Simulation summary

compound; symmetry; case; method; remark; result
Lu2Ge2O5; P-3m1; -; DFT (r2SCAN); -; conduction-band effective mass 0.44 m₀
Sn3Si7; I-4m2; -; PET-OMAD-S (machine-learned potential); -; volume 24 Å³ per atom
Ta3W4; R3; applied [1-100]–[11-20] shear of +4.5%; EAM (force field); -; "total energy per atom referenced to zero strain 12.56 meV atom⁻¹; shearing stress (τ) 5.476 GPa"
La2CuVO6; P4/mmm; -; DFT-PBEsol; -; "DOS within ~0.2 eV of E_F 0.364 states/eV per atom; spin polarisation near the Fermi level 53.26 %; maximum spin magnetic moment on a single atom 0.635 μ_B"
La2Co3Al9; Cmcm; -; DFT-PBE; -; E_f -0.5 eV per atom
Hf2Zr2NbN5; I4/mmm; pressurized to 10 GPa; DFT-PBE; -; ΔV/V_0 -3.436 %
Sc8InGaAl2N12; P-1; -4.5% biaxial strain in the (001) plane, other dimensions held; DFT (r2SCAN); doubtful; static dielectric constant ε_0 32
ordered Mg0.75Zn0.25O; Cmmm; ε_[010] = -0.8%, uniaxial; HSE06@PBE; -; calculated band gap 5.0 eV